First-principles data

PBEsol predicts that IrRh5Al8 in P2/m (+1.5% biaxial strain in the (001) plane) has a density of electronic states g(E) within roughly 0.4 eV on either side of the Fermi level of 0.433 states/eV per atom, a strain energy per atom of 5.801 meV atom⁻¹ and an avg. in-plane stress (+ = tension) of 4.148 GPa.
rev-vdW-DF2 gives MnSnS4 in P2/m, no. 10 (FM) a density of electronic states g(E) within roughly 0.4 eV on either side of the Fermi level of 0.276 states/eV per atom, a spin polarization near E_F of -23.63 % and a largest atomic spin magnetic moment of 2.796 Bohr magnetons.
PBEsol predicts that Mn3Si4 in I4/mmm, no. 139 (FM) has a density of electronic states g(E) within roughly 0.4 eV on either side of the Fermi level of 0.627 states/eV per atom and a spin polarization near E_F of -11.32 %.
rev-vdW-DF2 gives InGa2Se4 in Pm, no. 6 a density of electronic states g(E) within roughly 0.4 eV on either side of the Fermi level of 0.188 states/eV per atom.
v2-sregTM gives VNi2Si3 in I-42d, no. 122 a density of electronic states g(E) within roughly 0.4 eV on either side of the Fermi level of 0.507 states/eV per atom, a spin polarization near E_F of 41.34 % and a largest atomic spin magnetic moment of 0.727 Bohr magnetons.
PBEsol predicts that Pd6AlBi in Amm2, no. 38 has a density of electronic states g(E) within roughly 0.4 eV on either side of the Fermi level of 0.454 states/eV per atom.
SCAN gives Pt2CoRu5Al8 in I4/mmm, no. 139 a density of electronic states g(E) within roughly 0.4 eV on either side of the Fermi level of 0.440 states/eV per atom.
PBEsol predicts that CoNi12Cu3 in P4/mmm, no. 123 has a density of electronic states g(E) within roughly 0.4 eV on either side of the Fermi level of 1.386 states/eV per atom, a spin polarization near E_F of -52.64 %, a modulus of rigidity (Hill average) of 96.22 GPa, a Hill-averaged Young's modulus of 251.7 GPa, a C11 of 291.8 GPa and a C12 of 182.8 GPa.